First-principles data

InGaP2(11-20) [P3m1, No. 156], 6.0 Å film; rev-vdW-DF2; electron affinity: 4.62 eV
CuCd2InSe4(010) [Cm, No. 8], 10.5 Å film; DFT (PBEsol); electron affinity: 4.45 eV
KCuCl2, (11-20) slab, about 10 Å thick (on the ordered crystal's own axes), with Rb for the outermost K; HISS; electron affinity: 1.49 eV
Ag2SnTe3(110) [Cmc2_1, No. 36], 13.5 Å film; r2SCAN meta-GGA; electron affinity: 4.39 eV
BaMgS2(001) [Pnma, No. 62], 6.9 Å film; rev-vdW-DF2; electron affinity: 3.80 eV
Hf2ZrS4Se2 [C2, No. 5], 2D sheet, 2 layers; DFT-LDA; electron affinity: 5.52 eV
BaCF(010) [C2/m, No. 12], 10.8 Å film; PBEsol+D3; electron affinity: 0.67 eV
V2SiN2S2(11-20) [P-6m2, No. 187], 6.0 Å film; DFT-LDA; electron affinity: 5.63 eV
double perovskite Ca2AlTaO6(010), 10.8 Å film; mTASK; electron affinity: 1.00 eV
SrMg2F6(11-20) [P-31m, No. 162], 7.9 Å film; DFT (PBEsol); electron affinity: 2.25 eV
uranium diarsenide(100) [P4/nmm, No. 129], 3.9 Å film; DFT-LDA; electron affinity: 5.14 eV
barium copper sulfur fluoride, (100) slab, about 8 Å thick; HLE17; electron affinity: 2.21 eV